Computed values

* Ni6Pd8In in Fmmm, temperature: 300: PET-OMat, anharmonic (SCPH), on a structure that the potential relaxed and DFT didn't lowest static frequency in the superlattice at 300 K by SCPH in a learned potential 19 cm⁻¹, static frequency of the softest mode that doubles the cell at 300 K by SCPH in a learned potential 45 cm⁻¹, anharmonicity σ, with zero-point motion, at 300 K by SCPH in a learned potential 0.23, vibrational free energy at 300 K by SCPH in a learned potential -27.2 meV per atom, temperature from which it is stable by SCPH in a learned potential 0.0 K, anharmonicity σ, without zero-point motion, at 300 K by SCPH in a learned potential 0.23
* ScZr3N5 in Cm: r²SCAN volume 13.3 Å³ per atom
* Y2Cr2C3(31-1) in C2/m: r²SCAN surface energy 1.35 J/m²
* Nb2VO7 in P2_1/c: the learned potential PET-OMATPES, at its own relaxed structure and not DFT's volume in a learned potential, at its own relaxed structure 11.56 Å³ per atom, formation energy in a learned potential, at its own relaxed structures -2.652 eV per atom, energy above rivals in a learned potential, at its own relaxed structures 17 meV per atom